Simulation summary

SiSbSe3, neutral point defect V_Se in a sheet, simulation box of 30 atoms by HISS+SOC -> electron affinity (EA) 4.45 eV
m-hafnia, (1 0 0) surface, 15.1 Å thick film by HSE06 -> electron affinity (EA) 2.92 eV; vs experimental value: HfO2 (phase not stated): electron affinity 2.7 eV
SrHOI (space group Pnma), (010) surface, 10.5 Å film by HSE06 -> electron affinity (EA) 1.54 eV
In3AlAs4 (space group P3m1), (11-20) surface, 10.5 Å thick film by PBEsol -> electron affinity (EA) 4.08 eV
CaO4Cl2 (space group Ccce), freestanding sheet, 2 monolayers by r2SCAN+D4 -> electron affinity (EA) 1.47 eV
Ca2CdO3, (001) film, about 10 Å thick ({110} on the underlying cubic axes), with Sr for the outermost Ca by r2SCAN -> electron affinity (EA) 1.13 eV
V2AgO6 (space group P-1), (1 1 0) surface, 9.9 Å thick film by HISS -> electron affinity (EA) 5.89 eV
Sn4GeS4Se6 (space group Cm), freestanding sheet, 2 monolayers by MS0 -> electron affinity (EA) 5.37 eV
InGa2As2Sb (space group Cm), (0 1 0) surface, 4.2 Å thick film by r2SCAN -> electron affinity (EA) 3.62 eV
zinc tungstate (ZnWO4) (space group P21/c), (0 1 0) surface, 7.0 Å thick film by GAM -> electron affinity (EA) 4.89 eV
Y2PtTe (space group R-3m), (11-20) surface, 6.1 Å thick film by r2SCAN -> electron affinity (EA) 3.14 eV
MgCd3Te4 (space group Cm), (0 1 0) surface, 6.9 Å thick film by PBEsol -> electron affinity (EA) 3.53 eV
Ca2MgPAs (space group Cmc21), (100) surface, 8.4 Å film by r2SCAN -> electron affinity (EA) 2.83 eV
Mg2SeTe (space group R-3m), (11-20) surface, 12.1 Å film by r2SCAN -> electron affinity (EA) 3.62 eV
ZrP2O6F2, neutral F vacancy in a sheet, 33-atom cell by r2SCAN (remark: doubtful) -> electron affinity (EA) 4.12 eV
BaSrNCl (space group R3m), (11-20) surface, 15.7 Å thick film by optB86b-vdW -> electron affinity (EA) 1.89 eV
Mg2CdZnSe4 (space group I-42m), (1 0 0) surface, 5.9 Å thick film by HSE06 -> electron affinity (EA) 4.88 eV
ytterbium oxybromide (YbOBr) (space group P4/nmm), freestanding sheet, 1 monolayer by r2SCAN+D3(BJ) (remark: 4f levels left out) -> electron affinity (EA) 2.35 eV
MgCdZnTe3 (space group Cm), (0 1 0) surface, 6.7 Å thick film by HSE06 -> electron affinity (EA) 3.21 eV
BeAg2SnS4 (space group I-4), (1 0 0) surface, 8.4 Å thick film by HSE06 -> electron affinity (EA) 3.42 eV
Sr2SbBr, slab cut parallel to the (001) plane, parent-cubic {100} orientation, thickness of about 10 Å, with replacement of the outermost antimony by bismuth by r2SCAN -> electron affinity (EA) 2.67 eV
SrCrF6 (space group R-3m), (11-20) surface, 7.1 Å film by vdW-DF2 -> electron affinity (EA) 7.36 eV
Rb2PBr5 (space group I4mm), (1 0 0) surface, 7.7 Å thick film by r2SCAN -> electron affinity (EA) 3.02 eV
sodium azide (NaN3) (space group R-3m), (10-10) surface, 7.4 Å thick film by rev-vdW-DF2 -> electron affinity (EA) 3.14 eV
TiGa2F8 (space group C2/m), (0 1 0) surface, 3.4 Å thick film by LDA -> electron affinity (EA) 6.11 eV
Rb2TiCl4Br2 (space group I4/mmm), (1 0 1) surface, 11.7 Å thick film by r2SCAN -> electron affinity (EA) 4.54 eV
cerium disulfide (CeS2) (space group P4/nmm), (1 0 0) surface, 4.0 Å thick film by BEEF-vdW -> electron affinity (EA) 5.94 eV
InAlPAs (space group Pmn21), (1 0 0) surface, 8.2 Å thick film by PBEsol -> electron affinity (EA) 4.11 eV
P2WO8 (space group P-3m1), sheet, 1 layer by optB86b-vdW -> electron affinity (EA) 8.08 eV
Hf2Ti2SnS10 (space group C2/m), freestanding sheet, 1 monolayer by rev-vdW-DF2 -> electron affinity (EA) 5.93 eV
In6N3PAs2 (space group P31m), (10-10) surface, 5.8 Å thick film by r2SCAN+D4 -> electron affinity (EA) 4.58 eV
Ga3AlAs2Sb2 (space group Cm), (0 1 0) surface, 4.2 Å thick film by PBEsol -> electron affinity (EA) 3.77 eV